Calculations on Al2Ba3P4 (C2/c) (T/K = 300) with r2SCAN+rVV10 yield a κ_L ∥ a (within one 100 nm grain) of 1.3 W/m·K, a lattice contribution to the thermal conductivity along b within one grain of size 100 nm of 1.4 W/m·K and a c-axis κ_ph within one 100 nm crystallite of 1.2 W/m·K. Calculations on ZrCaGe2O7 (C2) with r²SCAN (remark: signs depend on the cell's orientation) yield a piezo constant e14 of 1.61 C/m², a piezo constant e16 of 0.06 C/m², a piezo constant e21 of -0.06 C/m², a piezo constant e22 of -0.26 C/m², a piezo constant e23 of -0.36 C/m² and a piezo constant e25 of 0.10 C/m².